According to r2SCAN+rVV10 shifted to the HSE06 gap, In3I2Cl (I4/mmm) has a RI at 589 nm (polarization ⊥ c) of 3.05 and a refractive index n in the crystallographic c direction at λ = 589 nm of 2.96.